Computed values

Crystal; Method; ΔE relative to Ia-3 [meV atom⁻¹]
B-type yttrium oxide; SevenNet-0 (machine-learned potential); 50.83